Simulation summary

a single Co adatom at a B step (with a triangular microfacet) of Rh(111); transition-state theory on PBEsol (remark: the same calculation in r2SCAN+rVV10 missed its lab check on barriers); hop frequency per pathway for crossing the descending step at 25 °C 100 s⁻¹; hop frequency per pathway for crossing the descending step at 100 °C 13000 s⁻¹; hop frequency per pathway for crossing the descending step at 250 °C 3e+06 s⁻¹; hop frequency per pathway for crossing the descending step at 400 °C 6.3e+07 s⁻¹
a single Al adatom at a B step (with a triangular microfacet), with Si in every second site of its edge, of Al(111); transition-state theory on r2SCAN+rVV10 (remark: this method missed its lab check on barriers; the added element's arrangement is assumed; only a scale, as the barrier is under 3 kT); hop frequency per pathway for crossing the descending step at 25 °C 1.6e+12 s⁻¹; hop frequency per pathway for crossing the descending step at 100 °C 1.7e+12 s⁻¹; hop frequency per pathway for crossing the descending step at 250 °C 2e+12 s⁻¹; hop frequency per pathway for crossing the descending step at 400 °C 2.1e+12 s⁻¹
a single Ir adatom at a close-packed step of W(110); transition-state theory on RPBE with r2SCAN+rVV10's prefactor (remark: the same calculation in r2SCAN+rVV10 missed its lab check on barriers); hop frequency per pathway for crossing the descending step at 25 °C 1.1e-06 s⁻¹; hop frequency per pathway for crossing the descending step at 100 °C 0.0046 s⁻¹; hop frequency per pathway for crossing the descending step at 250 °C 61 s⁻¹; hop frequency per pathway for crossing the descending step at 400 °C 12000 s⁻¹
Ru adatom at a close-packed Mo(110) step; transition-state theory on PBEsol with r2SCAN+rVV10's prefactor (remark: the same calculation in r2SCAN+rVV10 missed its lab check on barriers); hop frequency per pathway for crossing the descending step at 25 °C 2e-12 s⁻¹; hop frequency per pathway for crossing the descending step at 100 °C 1.4e-07 s⁻¹; hop frequency per pathway for crossing the descending step at 250 °C 0.045 s⁻¹; hop frequency per pathway for crossing the descending step at 400 °C 52 s⁻¹
Co adatom at a close-packed Cu(100) step; transition-state theory on r2SCAN+rVV10 (remark: this method missed its lab check on barriers); hop frequency per pathway for crossing the descending step at 25 °C 5.8e-05 s⁻¹; hop frequency per pathway for crossing the descending step at 100 °C 0.14 s⁻¹; hop frequency per pathway for crossing the descending step at 250 °C 1000 s⁻¹; hop frequency per pathway for crossing the descending step at 400 °C 140000 s⁻¹
a single Ir adatom at a close-packed step of Ir(100); transition-state theory on r2SCAN+rVV10 (remark: this method missed its lab check on barriers); hop frequency per pathway for crossing the descending step at 25 °C 1.7e-13 s⁻¹; hop frequency per pathway for crossing the descending step at 100 °C 1.9e-08 s⁻¹; hop frequency per pathway for crossing the descending step at 250 °C 0.011 s⁻¹; hop frequency per pathway for crossing the descending step at 400 °C 17 s⁻¹
isolated Ta adatom on Co(0001) at an A step (square microfacet); transition-state theory on r2SCAN+rVV10 with RPBE's prefactor (remark: this method missed its lab check on barriers); hop frequency per pathway for crossing the descending step at 25 °C 3.4e-09 s⁻¹; hop frequency per pathway for crossing the descending step at 100 °C 4.9e-05 s⁻¹; hop frequency per pathway for crossing the descending step at 250 °C 2.8 s⁻¹; hop frequency per pathway for crossing the descending step at 400 °C 1200 s⁻¹
one Ru adatom at the triangular-microfaceted B step of the Ni(111) surface; transition-state theory on RPBE (remark: the same calculation in r2SCAN+rVV10 missed its lab check on barriers; the adatom is metastable, as it's lower once it enters or rearranges the surface); hop frequency per pathway for crossing the descending step at 25 °C 36 s⁻¹; hop frequency per pathway for crossing the descending step at 100 °C 5000 s⁻¹; hop frequency per pathway for crossing the descending step at 250 °C 1.4e+06 s⁻¹; hop frequency per pathway for crossing the descending step at 400 °C 3.1e+07 s⁻¹
one Rh adatom at the triangular-microfaceted B step of the Ru(0001) surface; transition-state theory on RPBE with PBEsol's prefactor (remark: the same calculation in r2SCAN+rVV10 missed its lab check on barriers); hop frequency per pathway for crossing the descending step at 25 °C 420000 s⁻¹; hop frequency per pathway for crossing the descending step at 100 °C 9.1e+06 s⁻¹; hop frequency per pathway for crossing the descending step at 250 °C 3e+08 s⁻¹; hop frequency per pathway for crossing the descending step at 400 °C 2.1e+09 s⁻¹
Ag/Ag(100), single adatom at a close-packed step; transition-state theory on RPBE with r2SCAN+rVV10's prefactor (remark: the same calculation in r2SCAN+rVV10 missed its lab check on barriers); hop frequency per pathway for crossing the descending step at 25 °C 100000 s⁻¹; hop frequency per pathway for crossing the descending step at 100 °C 3.1e+06 s⁻¹; hop frequency per pathway for crossing the descending step at 250 °C 1.5e+08 s⁻¹; hop frequency per pathway for crossing the descending step at 400 °C 1.3e+09 s⁻¹
a single Al adatom at an A step (with a square microfacet) of Pt(111); transition-state theory on PBEsol (remark: the same calculation in r2SCAN+rVV10 missed its lab check on barriers); hop frequency per pathway for crossing the descending step at 25 °C 24000 s⁻¹; hop frequency per pathway for crossing the descending step at 100 °C 1.1e+06 s⁻¹; hop frequency per pathway for crossing the descending step at 250 °C 9.2e+07 s⁻¹; hop frequency per pathway for crossing the descending step at 400 °C 1.1e+09 s⁻¹